Compound, Symmetry, System, Method, Remark, Result
reaction 16/3 Al3Sc(s) + Sc(Me-amd)3(g) → 4 Al4C3(s) + 1/3 ScH2(s) + 6 ScN(s) + 79/6 H2(g), -, "Me-amd: N,N'-dimethylacetamidinate", rev-vdW-DF2, "this method missed its lab check, putting depositions too far uphill", "electronic energy of reaction -13.82 eV; free energy of reaction, ΔGr, at 200 °C and a partial pressure of 1 bar for each gas -22.47 eV; free energy of reaction, ΔGr, at 300 °C and a partial pressure of 1 bar for each gas -23.59 eV; free energy of reaction, ΔGr, at 400 °C and a partial pressure of 1 bar for each gas -24.75 eV"
(0001) face of beta-Si3N4 bearing 6.0 NH2 and 6.0 NH species per square nanometre, -, "intact adsorbed WF6, adsorbed at a surface density of 0.67 × 10¹⁴ per cm²", r2SCAN on r2SCAN+rVV10 geometries, -, ΔVL on adsorption with respect to the adsorbate-free substrate 1.17 eV
gaseous tBuI, -, name: tert-butyl iodide, ωB97M-V//ωB97X-D3(BJ), -, I 5p AO contribution to the excess-electron MO (fragmented anion) 93 %; C 2p AO contribution to the excess-electron MO (fragmented anion) 4 %; √⟨r²⟩ for the orbital holding the added electron in the fragmented anion 1.9 Å
hydroxyl-covered monoclinic HfO2(-111) with OH densities of 2.3 nm⁻² (terminal) and 2.3 nm⁻² (bridging), -, "F atom (in CHF; bonded to C) of reacted CF2 (split into CHF (with H from the slab, on O) and F (on Hf)), adsorbed at a surface density of 0.76 × 10¹⁴ per cm²", PBEsol ΔSCF on r2SCAN+rVV10 geometries, "its lab check passed, but had no case like this; other products may be lower; less sure, as electrons probably drifted into a level that the hole pulls down", BE(F 1s) relative to E_vac of the surface prior to adsorption (single-line experimental calibration) 693.52 eV
bare Ru(0001), -, "bis(ethylcyclopentadienyl)ruthenium adsorbed on a full inhibitor layer of 1,2-ethanedithiol (bound by ethanedithiol → C2H5S2* + ½ H2; 3.2 per nm²), less one molecule per cell,, 1.57 nm² cell", transition-state theory on optB88-vdW//r2SCAN+rVV10, not checked against measurements; with estimated vibrations, Arrhenius activation energy of molecular desorption at 250 °C 1.30 eV; base-10 logarithm of the rate constant for desorption of the intact molecule in s⁻¹ at 150 °C 2.7; base-10 logarithm of the rate constant for desorption of the intact molecule in s⁻¹ at 250 °C 5.7; base-10 logarithm of the rate constant for desorption of the intact molecule in s⁻¹ at 350 °C 7.7
"bare cubic TaN(100), distorted", -, "C atom (in C6H15NSi; bonded to 3 H and C; one of 4 alike) of reacted SiH3(NiPr2) (split into C6H16NSi (on N and Ta) and H (on Ta)), coverage 0.65 per nm²", PBEsol ΔSCF on r2SCAN+rVV10 geometries, "its lab check passed, but had no case like this; the thin slab distorts; the surface is metastable, as it has a lower form; the slab is probably too thin, so it may be 0.4 eV off; other products may be lower; the hole is probably overscreened in this small cell", Fermi-referenced C 1s XPS binding energy calibrated to a single measured peak 285.67 eV
(101) surface of α-cristobalite SiO2 with a single-silanol density of 4.9 nm⁻², -, "surface O atom (bonded to Si, and to Hf of the adsorbate; 0.4 Å below the adsorbate-free surface's top heavy atom) beside the adsorbed product of the step Hf-O-H* + SiCl4 → Hf-O-SiCl3* + HCl (earlier: HfCl4 binds at O-H and loses Cl as HCl, then H2O replaces the grafted group's Cl with OH, releasing HCl (three times)), adsorbed at a surface density of 0.61 × 10¹⁴ per cm²", r2SCAN ΔSCF on r2SCAN+rVV10 geometries, "its lab check passed, but had no case like this; the product may have lower forms", BE(O 1s) relative to E_vac of the surface prior to adsorption (single-line experimental calibration) 537.25 eV; O 1s binding energy shift relative to the substrate peak -0.72 eV; O 1s initial-state shift vs. the substrate line -0.14 eV; final-state relaxation term in BE(O 1s) − BE(substrate O 1s) -0.58 eV
atomic P on the Cu(111) surface, -, "2.0 P atoms/nm², most stable site", r2SCAN+rVV10 on rescaled rev-vdW-DF2 geometries, the same calculation in rev-vdW-DF2 missed its lab check on pure metals, phosphorus adsorption energy ΔE_ads referenced to PH3(g) − 3/2 H2(g) (negative values are exothermic) -0.44 eV
amorphous In-Ga oxide (In:Ga = 3:1), -, "Ga atom (bonded to 5 O; 2.84 Å from the defect) at interstitial H (charge +1; as a hydroxyl; nearest metals In at 2.5 Å, In at 2.7 Å, In at 2.7 Å, Ga at 2.8 Å and Ga at 2.9 Å)", r²SCAN, "not checked against measurements; a learned potential made the glass; includes a lasting rearrangement of the glass; without the cell's charged background, about 0.2 eV higher per unit of positive charge; with the core hole its sign may differ", "Ga 1s binding energy shift without final-state effects, relative to the Ga average in the defect-free film -0.02 eV; initial-state gallium 1s core-electron binding energy minus that of the same atom without the defect 0.19 eV"
cyclo[CH2CH2CH2CH2CH2] adsorbate on the Si-terminated (111) surface of CoSi2, -, -, RPBE//rev-vdW-DF2, the same calculation in rev-vdW-DF2 missed its lab check, "surface binding energy of the adsorbate, Eb (negative if bound) 0.21 eV; formation energy (reference species: CH4(g), H2(g)) 4.31 eV"
monoclinic ZrO2, "P21/c, #14", "Zr_{i} center, charge -1, spin 1/2, about C1 symmetry, nucleus: Zr with 6 O at 2.13 to 2.48 Å and 2 Zr at 2.63 to 2.67 Å, part of the defect, 2.67 Å from the atom with the most spin", DD-PBE0 on HSE06 geometries, "hardly checked against measurements for such a metal; much of the isotropic part may be the PAW potential's error; the isotropic part is numerically unsure by about 3 MHz; the orbital term is left out, and may be large; the isotropic part lacks core polarization", isotropic ⁹¹Zr HFCC -71.3 MHz
"the aqueous cleavage of the Zn-O bond of Zn(OH)(H2O)2-OZn(OH)(H2O)2 (a cluster model of an oxide of In, Ga, Zn or Sn, such as IGZO or ITO) by NH3", -, "3 further explicit waters, etchant at 1 mol/L, a path on which the metal first binds the new group", ωB97M-V/SMD//B3LYP-D4, "this method missed its lab check; includes the metal's uptake of water; the metal may hold too few waters; forms with a further bridge, which can be much lower, were left out", "Gibbs energy change ΔG for forming the prereaction complex from the separated reactants at 25 °C 0.3 kJ/mol; G(TS1) − G(separated reactants) for Zn–N formation at 25 °C 17.2 kJ/mol; relative Gibbs energy ΔG of the intermediate (bond uncleaved, incoming non-water group bound to the metal, 25 °C, separated reactants as zero) -32.0 kJ/mol; G_rel(TS2) at 25 °C (Zn–O bond rupture, isolated reactants = 0) 4.1 kJ/mol; ΔGPC relative to isolated reactants (T = 25 °C) -17.0 kJ/mol"
gas-phase dissociative ionization e⁻ + Ta(NtBu)F → TaF + NtBu⁺ (rearranged) + 2 e⁻, -, -, r2SCAN-D4//ωB97X-D3(BJ), not checked against measurements, 0 K thermochemical threshold energy 11.99 eV
an O vacancy in amorphous InGaZnO4 of low density (5.53 g/cm³), -, 168-atom sample no. 7, DD-PBE0, a learned potential made the glass; not checked against measurements, "percolation threshold energy for long-range hopping above the most stable site, charge state +2 1.70 eV"
"(-111) crystal plane of beta-phase ZrF4, as a surface", -, "reaction Zr(HCOO)2* + 2 F* → Zr vacancy + ZrF2(HCOO)2(g) at a top Zr atom (originally bonded to 6 F), in-plane supercell area: 1.80 nm2", r2SCAN+rVV10, not checked against measurements, desorption energy (E_des) of the etch product 3.04 eV
the reaction Al(C2H5)F* → Al(C2H5)* + F* on Al/Co-terminated CoAl(110), -, -, rev-vdW-DF2, -, "Al-F separation at the saddle point for the dissociating bond 2.72 Å; magnitude of the imaginary vibrational wavenumber at the saddle point, slab kept rigid 119 cm^-1; q_ads(TS), net Bader charge 0.09 e; zero-point energy correction to the forward activation energy -0.01 eV"
bare W(110), -, "trimethylaluminium adsorbed on a full inhibitor layer of butanethiol (bound by BuSH → C4H9* + S* + ½ H2; 2.7 per nm²), less one molecule per cell,, 1.48 nm² cell, gas at 10 Pa", transition-state theory on rev-vdW-DF2//r2SCAN+rVV10, not checked against measurements; with estimated vibrations, "log10 of the equilibrium fractional coverage by the intact molecule at 250 °C, ignoring reactions -0.1"
zinc blende GaN with Mg on 25% of the cation sites and Ti on 25% of the cation sites, -, "stress-free, one quasi-random Ga24Mg12Ti12N48 cell", r2SCAN+rVV10, -, average Bader charge per Ga atom 1.63 e; average Bader charge per Ti atom 2.02 e; average Bader charge per Mg atom 1.69 e; average Bader charge per N atom -1.74 e
β-Ga2O3 (space group C2/m) doped with 6.3×10²⁰ cm⁻³ H substituting for 1.11% of the O, -, "periodic array of neutral dopants, site beside 3 Ga (1 of them tetrahedral), at the undoped r2SCAN lattice, site symmetry m", r²SCAN, "not checked against measurements; another form is close in energy, and other methods may prefer it", lattice strain along a if the cell were freed 0.075 %; lattice strain along b if the cell were freed 0.196 %; lattice strain normal to a and b if the cell were freed 0.143 %; solute lattice expansion coefficient (linear strain per solute number density) 2.17 Å³; computed energy gap change attributable purely to doping-induced lattice strain -0.032 eV
"In-Ga-Zn oxide (amorphous, 2:1:2 metal atomic ratio)", -, "In atom (bonded to 5 O; 3.27 Å from the defect) at an O vacancy holding one H (charge +1; as H on metal; the missing O was bonded to 3 In; nearest metals In at 2.1 Å, In at 2.1 Å, In at 2.6 Å, In at 3.3 Å and Zn at 3.5 Å)", r²SCAN, "not checked against measurements; a learned potential made the glass; without the cell's charged background, about 0.2 eV higher per unit of positive charge; with the core hole its sign may differ", "In 1s binding energy shift without final-state effects, relative to the In average in the defect-free film 0.04 eV; initial-state indium 1s core-electron binding energy minus that of the same atom without the defect 0.06 eV"
C, Fd-3m, "Ge migration by the interstitial mechanism, path: the lowest for long-range travel, charge 0", r²SCAN, a change of spin could lower the barrier; this method missed its lab check, "activation volume for migration (positive when the barrier increases with pressure) 1.2 Å³; rate of change of the diffusion barrier with equibiaxial tensile strain in the (001) plane, lowest value over orientations -401 meV/%; maximum ∂Em/∂ε_biax over orientations, (001) plane, tensile strain positive 233 meV/%; smallest signed change in migration barrier per unit tensile strain over all orientations, uniaxial stress along [110] -383 meV/%; max. dE_m/dε over orientations (uniaxial stress ∥ [110], tensile ε > 0) 287 meV/%"
bare RuAl(110) surface, -, "I atom (bonded to Si; one of 2 alike) of intact adsorbed SiI4, adsorbed at a surface density of 1.00 × 10¹⁴ per cm²", r2SCAN on r2SCAN+rVV10 geometries, "at best metastable, as a reacted form is lower", atoms-in-molecules (AIM) charge on I in the ground state -0.48 e
amorphous In-Ga-Zn oxide (In:Ga:Zn = 4:1:1), -, "O atom (bonded to 3 In and 1 Ga at 1.93 to 2.20 Å), defect-free, quenched sample 3", r²SCAN, such values missed their lab check; a learned potential made the glass, ¹⁷O quadrupole coupling C_Q (eQV_zz/h) 3.11 MHz; EFG asymmetry parameter η 0.69
one Cu atom on free-standing intact monolayer h-BN under 4% biaxial tension, -, -, HSE06+rVV10 on r2SCAN+rVV10 geometries, the same calculation in r2SCAN+rVV10 missed its lab check, "binding energy at the global-minimum site with respect to the free atom, positive if bound 0.31 eV; transition-state energy relative to the isolated atom, for passage through the sheet 5.06 eV"